Simulation summary

compound  case  functional  ¹¹B isotropic HFCC [MHz]  axial part b of the boron-11 hyperfine tensor (where A∥ = a + 2b) [MHz]  ¹¹B quadrupolar coupling constant CQ [MHz]  spin density integrated over the atom's Voronoi cell [electrons]
zinc-blende boron nitride  cobalt-on-boron substitution (CoB), charge 0, spin 1, about Cs symmetry, nucleus: B with 4 N at 1.55 to 1.58 Å, 2.59 Å from the atom with the most spin, mean of 2 alike  PBEsol on HSE06 geometries  1.40  1.14  -0.19  0.006